Computed values

Task: estimate the LDA result for Sr₂Cu₃S₄O (space group Imm2).
Answer: formation energy per atom -1.2 eV per atom